{"formula": "Ta substituting for one Si atom at a depth of 4.1 Å in Si-terminated NbSi2(10-12)", "xc": "BEEF-vdW on rescaled rev-vdW-DF2 geometries", "remark": "the same calculation in rev-vdW-DF2 missed its lab check on pure metals", "E_f(Ta_Si) with respect to solid Ta and Si [eV]": 1.81}
{"formula": "Mo in place of one Si atom 4.5 Å below the Si-terminated hexagonal MoSi2(10-11) surface", "xc": "BEEF-vdW on rescaled rev-vdW-DF2 geometries", "remark": "the same calculation in rev-vdW-DF2 missed its lab check on pure metals", "E_f(Mo_Si) with respect to solid Mo and Si [eV]": 2.30}
{"formula": "one Nb-for-Si substitution 4.4 Å deep in C54-type TiSi2(111) with Si termination", "case": "shortest axis a, longest axis c", "xc": "RPBE on rescaled rev-vdW-DF2 geometries", "remark": "the same calculation in rev-vdW-DF2 missed its lab check on pure metals; the clean surface is partly reconstructed", "E_f(Nb_Si) with respect to solid Nb and Si [eV]": 1.41}
{"formula": "Mn in place of one Cu atom 2.1 Å below the Cu(111) surface", "xc": "rev-vdW-DF2", "remark": "this method missed its lab check on pure metals", "energy of substituting a free manganese atom for copper, with the removed atom going to solid copper [eV]": -3.40, "segregation energy relative to the equivalent site 4.1 Å below the surface (negative if this site is favored) [eV]": 0.03}